Crystal  Space group  Theory  Remark  Highest-frequency Γ mode without LO–TO splitting [cm-1]
Ra2SrPo3  P-3m1, #164  GGA-PBEsol  without LO-TO splitting  121